Computed values

According to DFT (r2SCAN), RbIBr6 (space group R-3m, #166) has a density of 3.698 g/cm³, a mean nearest-neighbour (NN) spacing of 2.657 angstrom, a lattice parameter along the a axis of 10.81 angstrom, a c lattice constant of 9.214 angstrom and a mean radius of the first coordination shell around the bromine site of 2.445 angstrom. According to DFT (r2SCAN), RbAuSe (space group Cmcm, #63) ((001) in-plane biaxial strain of -2%) has a calculated E_g of 2.16 eV. At the DFT (r2SCAN) level, YbAsO4 (space group I41/amd) (-3% uniaxial strain along [001]) shows an electron band mass of 0.43 mₑ. According to DD-RSH-CAM, CsICl6 (space group R-3, #148) has a calculated direct gap E_g,dir of 4.500 eV and a median optical transition energy of 6.899 eV. According to DFT (LDA), AuCu (space group Pm-3m, #221) has a C44 of 93.77 GPa and a Hill-averaged Poisson ratio of 0.421. At the SG4 level, Sc4As2Se3 (space group C2/m, #12) (+3% strain applied along the [010] axis) shows a V/N of 22.3 A^3/atom. At the DFT (r2SCAN) level, Ti8Co6PdPt (space group P2/m, #10) shows a lattice parameter along the a axis of 7.439 angstrom, a unit-cell edge length b of 4.297 angstrom, a c lattice constant of 7.444 angstrom, a density of 7.683 g/cm³, a mean nearest-neighbour (NN) spacing of 2.563 angstrom and a β (conventional cell) of 109.4 °. At the DFT (LDA) level, tetragonal CHN (space group I4mm, #107) (at 2 gigapascals) shows a V/N of 9.4 A^3/atom. At the DFT-PBEsol level, AgBC4P4 (space group P-43m) (remark: doubtful) shows a reciprocal of the direction-averaged inverse hole effective mass of 1.327 mₑ. At the PET-OMat-S (machine-learned potential) level, La2Ag3Al4Ge (space group P-4m2, #115) shows an E_f of -0.42 eV/atom. At the LAK level, Sr3ZrTi2O9 (space group Cmmm, #65) (at 6 gigapascals) shows an electron band mass of 0.70 mₑ. At the DFT (r2SCAN) level, CdSiN2 (space group R-3m, #166) (constrained to the CdCN2 lattice) shows an average DOS within approximately ±0.2 eV of the Fermi level of 0.144 states/eV per atom, a C11 of 195.8 GPa, a C12 of 130.7 GPa, a C13 of 205.5 GPa, a C33 of 316.3 GPa and a C44 of -67.43 GPa.